Sr2GeO2Se2 (C2/m) by HSE06 => calculated minimum vertical band gap 2.649 eV
Ni12AlSi3 (P4/mmm) by MACE-MPA-0 (machine-learned potential) => lowest zone-center optical phonon frequency (negative if imaginary) 87.51 cm⁻¹
Cr₅AlSi₄ (#123) by PET-OMat-S (machine-learned potential) => lowest zone-center optical phonon frequency (negative if imaginary) 63.46 cm⁻¹
Ti₄MnCu₃ (#123) by HSE06 => calculated bandgap energy 0.00 eV
Nb₄Ru₄CN₃ (#2) by HSE06 (remark: doubtful: it includes the strain energy of another functional's geometry) => energy relative to the ordered I4mm structure -7.123 meV/atom
La₂CoPtC (#123), on the lattice of La2CoAuC by r2SCAN => magnetic moment per atom 0.00 Bohr magnetons per atom
CsIrS2 (R3m) by rVV10 => calculated bandgap energy 1.22 eV
W3VS2Se4Te2 (P3m1) by PBEsol+SOC => D(E) averaged from about 0.4 eV below to about 0.4 eV above EF 0.249 states/eV per atom, max. atomic spin moment ms 0.801 μ_B, largest magnitude of the atomic orbital moment μL 0.001 μ_B
CsSnH (#11) by PBEsol => electron band mass 0.18 m_e
Cr2TaNbC4 (Cmmm) by HSE06 => calculated bandgap energy 0.00 eV
KP₃O₈ (#12) by SCAN+rVV10 => average volume per atom 11.9 Å³/atom
CuAgHgSiSe₂Te₂ (#5) by HSE06 => average distance from the Hg site to its 4 nearest neighbors 2.816 angstrom
orthorhombic PdSi, +0.75% uniaxial strain along [010] by PBEsol+DMFT => maximum long-time d-shell magnetic moment in the paramagnetic phase 0.000 μ_B, largest instantaneous d-electron local moment 0.780 μ_B, quasi-particle mass in units of the bare band mass 1.014
NiAgAl₂ (#225) by EAM (force field) => average volume per atom 15.9 Å³/atom
NaRuBiSbO₆ (#146), +2.4% biaxial strain in the (0001) plane, other dimensions held by r2SCAN => D(E) averaged from about 0.2 eV below to about 0.2 eV above EF 0.438 states/eV per atom, spin polarization around the Fermi energy -100 %, max. atomic spin moment ms 0.838 μ_B, E_strained − E_unstrained 14.77 meV/atom, half-trace of the in-plane stress tensor (compression negative) 7.387 GPa
Co₂AlSn (#123), P4/mmm order with 33% unlike pairs by r2SCAN (remark: doubtful: it includes the strain energy of another functional's geometry) => relative energy vs. the P4/mmm ordering with 67% heteroatomic pairs 7.703 meV/atom
Pd₅Bi (#67), +2.25% uniaxial strain along [100], other dimensions held by r²SCAN+SOC => calculated bandgap energy 0.00 eV
Ru₂NiSn₃ (#65) by PET-OMat-S (machine-learned potential) => formation energy from the elements -0.13 eV atom⁻¹
LiIn₂Se₃I (#8) by r2SCAN => electron band mass 0.24 m_e
Sc₂TaCo (#44), -1% biaxial strain in the (010) plane by PBEsol => D(E) averaged from about 0.2 eV below to about 0.2 eV above EF 0.936 states/eV per atom, average band velocity magnitude at EF 2.484 10⁵ m/s, E_strained − E_unstrained 2.706 meV/atom, half-trace of the in-plane stress tensor (compression negative) -2.451 GPa
CsHAs2MoO9 (P21/c) by PBEsol (remark: doubtful: two programs disagree under PBEsol) => electron band mass 3.36 m_e
C₆H₁₃ClN₂ (#36) by MACE-MPA-0+D3(BJ) (machine-learned potential) (remark: without LO-TO splitting) => highest optical phonon frequency at Γ 3051 cm⁻¹
RbMgCrCl₆ (#149), on the lattice of RbMgCrBr6 by PBEsol (remark: doubtful) => electron band mass 6.01 m_e
Pd2SnS6 (C2/m) by TM => energy at which optical absorption first reaches 10 per micrometre 1.158 eV, reflectance (589 nm) 51.24 %, refractive index at a wavelength of 589 nm 4.034, imaginary refractive index (589 nm) 2.784, refractive index at a wavelength of 193 nm 1.964, imaginary refractive index (193 nm) 1.552